Relaxed structures from a DFT study of these cases:
- an O dangling bond (backed by two Hf) with F in place of the O near the interface of amorphous HfO2 on monolayer WSe2
- an O dangling bond (backed by two Hf) near the interface of amorphous HfO2 on monolayer WSe2

They can include metastable forms and reference structures, such as a clean host or a free molecule. Learned potentials proposed many of the starting structures, and made any amorphous part.

A periodic cell (FH7Hf50O103Se32W16), relaxed in r2SCAN+rVV10:
209
Lattice="13.1978 0 0 0 11.4296 0 0 0 20.1295" pbc="T T T"
Se 8.669 0.659 1.535
Se 6.984 3.51 1.516
Se 10.331 3.507 1.537
Se 5.293 6.38 1.539
Se 8.655 6.401 1.515
Se 7.014 9.265 1.548
Se 2.02 0.647 1.608
Se 5.322 0.68 1.586
Se 11.961 0.663 1.58
Se 0.39 3.51 1.567
Se 3.649 3.487 1.583
Se 2.026 6.381 1.567
Se 11.964 6.373 1.556
Se 0.393 9.236 1.579
Se 10.32 9.249 1.556
Se 3.651 9.278 1.599
W 5.343 2.592 3.227
W 8.659 2.573 3.184
W 11.942 2.566 3.243
W 0.382 5.418 3.234
W 3.661 5.412 3.218
W 6.995 5.429 3.16
W 10.301 5.421 3.191
W 5.334 8.309 3.189
W 8.657 8.299 3.2
W 11.943 8.272 3.233
W 10.302 11.146 3.232
W 7.014 11.162 3.214
W 2.017 2.553 3.261
W 2.036 8.283 3.252
W 0.385 11.128 3.273
W 3.684 11.151 3.275
Se 7.03 3.548 4.835
Se 5.343 6.384 4.811
Se 8.636 6.374 4.832
Se 2.031 0.655 4.947
Se 5.38 0.698 4.912
Se 8.653 0.689 4.883
Se 11.929 0.668 4.924
Se 0.371 3.529 4.919
Se 3.673 3.52 4.896
Se 10.276 3.534 4.876
Se 2.022 6.369 4.892
Se 11.922 6.365 4.898
Se 0.382 9.214 4.927
Se 3.708 9.225 4.912
Se 6.997 9.242 4.863
Se 10.289 9.233 4.896
H 5.806 6.682 7.049
H 2.807 5.689 7.208
O 5.458 3.432 7.257
H 8.501 7.013 7.321
H 0.384 0.358 7.537
O 3.537 6.09 7.7
O 0.145 10.86 7.71
O 0.958 2.087 7.766
O 10.996 2.504 7.823
O 6.131 6.317 7.886
O 8.415 7.706 7.99
Hf 5.973 1.723 8.089
O 2.837 9.384 8.191
O 4.034 0.961 8.272
O 7.98 1.353 8.449
O 13.121 5.044 8.49
O 1.059 7.674 8.55
Hf 12.706 3.168 8.623
Hf 5.006 4.705 8.72
O 11.954 8.641 8.912
O 6.04 11.134 8.934
O 10.7 6.389 9.03
Hf 2.408 1.891 9.082
O 3.182 3.797 9.132
Hf 3.006 7.521 9.126
Hf 0.667 9.655 9.116
Hf 9.939 2.015 9.35
Hf 10.026 8.255 9.305
O 5.019 8.52 9.344
Hf 4.085 10.48 9.284
Hf 6.847 7.472 9.477
O 8.787 3.743 9.6
Hf 12.754 6.693 9.565
O 5.822 2.898 9.699
O 9.883 11.207 9.71
O 8.123 9.189 9.843
O 2.108 11.4 9.802
Hf 7.821 11.219 9.872
O 0.857 2.918 10.237
O 6.505 5.472 10.175
O 4.087 6.027 10.219
O 11.767 1.334 10.271
O 11.317 3.64 10.329
Hf 9.937 5.181 10.598
O 1.65 6.243 10.609
O 2.267 9.041 10.624
O 8.806 7.022 10.72
O 13.066 10.576 10.935
Hf 7.313 3.322 11.015
Hf 2.378 4.362 11.002
O 8.39 1.444 11.085
O 3.195 2.114 11.119
O 13.136 8.024 11.2
O 10.502 8.972 11.215
Hf 11.171 11.104 11.342
O 11.586 6.067 11.4
O 4.289 10.764 11.351
O 6.404 7.832 11.579
O 7.074 10.49 11.68
Hf 12.652 2.644 11.812
Hf 1.71 10.994 11.838
Hf 5.238 6.06 11.898
O 8.867 4.334 12.116
Hf 1.734 7.739 12.139
Hf 8.457 8.736 12.064
O 6.295 1.904 12.29
Hf 4.393 1.285 12.426
O 0.893 4.231 12.388
O 3.764 4.68 12.402
O 3.837 7.795 12.439
O 6.345 4.439 12.515
Hf 5.282 9.359 12.595
O 0.77 1.242 12.669
O 11.265 1.237 12.739
Hf 11.708 7.653 12.662
O 9.383 10.66 12.872
Hf 7.648 0.514 13.117
O 1.379 9.492 13.177
O 11.801 3.705 13.348
O 2.958 0.161 13.364
O 9.744 8.038 13.5
O 0.454 7.087 13.609
O 5.612 11.288 13.612
O 7.151 8.929 13.7
O 11.918 9.516 13.684
O 8.566 2.242 13.791
Hf 7.854 4.214 13.931
O 3.698 2.469 13.996
Hf 0.05 5.045 14.139
O 7.98 6.216 14.093
O 5.227 6.296 14.077
O 11.452 6.191 14.156
Hf 10.542 2.401 14.252
Hf 4.279 4.351 14.442
Hf 1.884 1.525 14.476
O 2.674 5.588 14.618
O 4.795 8.986 14.622
Hf 10.234 10.038 14.787
O 0.709 3.129 14.856
O 6.24 3.858 15.07
O 9.616 4.255 15.133
Hf 9.755 6.492 15.149
Hf 6.639 7.532 15.081
Hf 0.342 9.39 15.078
O 7.722 11.332 15.099
O 10.236 0.657 15.297
Hf 3.497 7.271 15.296
O 1.233 11.233 15.459
Hf 5.633 10.727 15.55
O 2.063 8.571 15.808
O 10.18 8.347 15.934
O 11.94 10.315 16.037
O 11.522 2.6 16.102
O 13.161 5.196 16.161
O 7.964 6.866 16.431
O 5.205 7.11 16.431
O 2.317 2.08 16.493
O 4.237 3.999 16.55
O 6.082 1.124 16.619
O 6.682 9.344 16.582
O 12.889 8.021 16.83
O 4.018 11.065 16.805
Hf 8.319 0.772 16.92
O 8.145 2.855 16.86
Hf 0.261 3.237 16.916
Hf 11.419 0.587 17.138
Hf 6.213 3.395 17.073
O 10.197 5.831 17.09
O 2.967 6.552 17.13
O 9.623 10.602 17.147
Hf 10.106 3.719 17.259
Hf 1.959 0.141 17.419
O 0.105 1.2 17.61
Hf 10.819 8.919 17.788
Hf 12.37 6.137 17.905
Hf 1.699 7.995 17.874
O 9.977 1.682 17.992
O 6.499 5.143 18.021
Hf 3.221 3.11 18.093
O 11.914 4.102 18.171
Hf 4.766 6.479 18.243
Hf 8.207 6.433 18.309
O 1.406 9.947 18.332
Hf 5.102 0.496 18.407
O 1.462 3.816 18.367
O 7.324 0.053 18.525
Hf 7.098 9.429 18.536
O 8.879 8.384 18.593
O 5.26 2.559 18.653
O 11.744 10.558 18.711
O 3.132 1.13 18.793
O 9.028 4.567 18.927
O 0.753 6.666 18.919
O 11.242 7.405 18.926
O 6.478 7.494 18.898
O 3.63 8.082 18.945
H 12.683 10.436 18.945
F 3.876 4.879 19.14
H 4.136 8.918 19.157
O 5.275 10.087 19.157
H 8.49 3.985 19.481

A periodic cell (FH7Hf50O103Se32W16), relaxed in HSE06+D3(BJ):
209
Lattice="13.1978 0 0 0 11.4296 0 0 0 20.1295" pbc="T T T"
Se 8.661 0.679 1.544
Se 6.978 3.53 1.53
Se 10.324 3.526 1.548
Se 8.649 6.417 1.532
Se 2.016 0.666 1.613
Se 5.315 0.699 1.598
Se 11.954 0.681 1.585
Se 0.385 3.53 1.575
Se 3.645 3.51 1.595
Se 2.02 6.4 1.58
Se 5.288 6.398 1.558
Se 11.956 6.391 1.565
Se 0.389 9.254 1.59
Se 3.645 9.294 1.608
Se 7.007 9.28 1.562
Se 10.312 9.266 1.566
W 5.336 2.612 3.223
W 8.651 2.592 3.181
W 11.936 2.583 3.235
W 0.376 5.437 3.229
W 3.655 5.432 3.218
W 6.989 5.447 3.163
W 10.295 5.439 3.188
W 2.031 8.301 3.249
W 5.327 8.328 3.188
W 8.649 8.315 3.198
W 11.937 8.291 3.227
W 7.007 11.181 3.209
W 10.295 11.165 3.224
W 2.013 2.572 3.253
W 0.379 11.148 3.264
W 3.676 11.169 3.268
Se 7.022 3.564 4.823
Se 5.338 6.406 4.8
Se 8.632 6.391 4.819
Se 6.99 9.262 4.846
Se 2.023 0.676 4.923
Se 5.372 0.715 4.887
Se 8.647 0.706 4.862
Se 11.923 0.685 4.9
Se 0.367 3.546 4.896
Se 3.667 3.538 4.878
Se 10.271 3.551 4.857
Se 2.015 6.386 4.876
Se 11.916 6.385 4.879
Se 0.375 9.234 4.905
Se 3.7 9.245 4.895
Se 10.284 9.253 4.875
H 5.818 6.653 7.045
H 2.828 5.729 7.155
O 5.44 3.427 7.259
H 8.491 7.026 7.318
H 0.373 0.349 7.545
O 3.532 6.096 7.697
O 0.145 10.852 7.71
O 0.948 2.088 7.775
O 10.983 2.504 7.827
O 6.132 6.305 7.888
O 8.403 7.71 7.99
Hf 5.956 1.724 8.09
O 2.818 9.383 8.205
O 4.021 0.96 8.283
O 7.962 1.346 8.446
O 13.097 5.043 8.488
Hf 12.692 3.171 8.619
O 1.048 7.669 8.561
Hf 4.989 4.703 8.722
O 11.94 8.625 8.917
O 6.027 11.139 8.93
O 10.681 6.382 9.03
Hf 2.395 1.891 9.09
O 3.166 3.798 9.144
Hf 2.998 7.519 9.122
Hf 0.656 9.644 9.114
Hf 9.919 2.014 9.343
Hf 10.009 8.243 9.311
O 5.006 8.523 9.329
Hf 4.076 10.479 9.287
Hf 6.83 7.472 9.478
O 8.77 3.733 9.608
Hf 12.74 6.687 9.566
O 5.816 2.904 9.694
O 9.861 11.211 9.71
O 8.112 9.186 9.843
O 2.106 11.401 9.826
Hf 7.804 11.217 9.869
O 0.836 2.91 10.236
O 6.486 5.473 10.185
O 4.088 6.046 10.208
O 11.736 1.331 10.279
O 11.302 3.636 10.325
Hf 9.923 5.174 10.591
O 1.646 6.229 10.618
O 2.249 9.036 10.634
O 8.796 7.025 10.717
O 13.04 10.57 10.928
Hf 7.294 3.317 11.023
Hf 2.359 4.341 11.017
O 8.367 1.439 11.079
O 3.187 2.134 11.123
O 13.126 8.01 11.204
O 10.487 8.975 11.22
O 4.31 10.757 11.346
Hf 11.145 11.104 11.338
O 11.563 6.069 11.392
O 6.391 7.835 11.573
O 7.082 10.485 11.687
Hf 12.631 2.623 11.81
Hf 1.669 10.969 11.846
Hf 5.226 6.064 11.899
O 8.836 4.345 12.106
Hf 1.725 7.721 12.137
Hf 8.454 8.74 12.068
O 6.279 1.892 12.289
Hf 4.378 1.269 12.415
O 0.872 4.199 12.394
O 3.751 4.696 12.399
O 6.32 4.43 12.53
O 3.831 7.796 12.451
Hf 5.282 9.355 12.603
O 0.748 1.224 12.671
O 11.255 1.222 12.744
Hf 11.705 7.64 12.666
O 9.378 10.654 12.886
Hf 7.635 0.512 13.119
O 1.363 9.466 13.187
O 2.935 0.16 13.34
O 11.77 3.686 13.335
O 9.741 8.047 13.514
O 0.449 7.022 13.574
O 5.597 11.281 13.613
O 7.146 8.922 13.695
O 11.931 9.48 13.71
O 8.561 2.244 13.775
Hf 7.852 4.218 13.928
O 3.688 2.462 13.983
Hf 0.007 5.015 14.128
O 7.981 6.213 14.113
O 11.431 6.182 14.15
O 5.24 6.301 14.079
Hf 10.526 2.384 14.258
Hf 4.304 4.339 14.428
Hf 1.874 1.527 14.467
O 2.725 5.573 14.644
O 4.809 8.982 14.632
Hf 10.254 10.017 14.786
O 0.676 3.106 14.857
O 6.254 3.852 15.08
O 9.603 4.243 15.136
Hf 6.638 7.539 15.087
Hf 0.352 9.391 15.101
O 7.69 11.355 15.103
Hf 9.747 6.489 15.163
O 10.229 0.64 15.297
Hf 3.514 7.263 15.3
O 1.243 11.233 15.46
Hf 5.628 10.735 15.558
O 2.073 8.559 15.804
O 10.201 8.337 15.947
O 11.941 10.317 16.041
O 11.498 2.59 16.111
O 13.14 5.18 16.148
O 7.971 6.901 16.438
O 5.215 7.107 16.439
O 2.307 2.077 16.484
O 4.249 3.971 16.539
O 6.083 1.122 16.643
O 6.669 9.364 16.601
O 12.919 8.013 16.819
O 4.022 11.076 16.817
Hf 8.306 0.765 16.931
O 8.14 2.843 16.877
Hf 0.243 3.23 16.917
Hf 11.406 0.579 17.14
Hf 6.213 3.395 17.082
O 10.169 5.814 17.094
O 2.984 6.566 17.142
O 9.617 10.599 17.148
Hf 10.095 3.708 17.276
Hf 1.956 0.151 17.418
O 0.093 1.197 17.601
Hf 10.783 8.923 17.808
Hf 12.374 6.144 17.89
Hf 1.702 7.996 17.873
O 9.968 1.671 17.996
O 6.502 5.151 18.014
Hf 3.217 3.111 18.079
O 11.907 4.108 18.163
Hf 8.203 6.435 18.309
Hf 4.769 6.488 18.252
O 1.403 9.949 18.312
Hf 5.099 0.5 18.42
O 1.458 3.806 18.352
O 7.321 0.045 18.54
O 8.866 8.392 18.615
Hf 7.077 9.429 18.556
O 5.251 2.56 18.654
O 11.742 10.551 18.713
O 3.128 1.139 18.788
O 9.015 4.571 18.942
O 0.746 6.669 18.908
O 11.232 7.395 18.907
O 6.48 7.489 18.916
H 12.683 10.421 18.914
O 3.63 8.083 18.963
F 3.885 4.877 19.134
H 4.129 8.915 19.173
O 5.268 10.094 19.176
H 8.485 4.002 19.508
